DFT results

According to DFT (PBE), a neutral Y interstitial (Y_{i}) in monoclinic LaYO3 (lanthanum yttrium oxide) in #10 (30-atom cell) (remark: doubtful: the moment doesn't fit the electron count, so bands are partly filled on this k-mesh) has a net spin moment of the cell of 1.11 μB and a largest spin moment on one atom of 0.287 μB.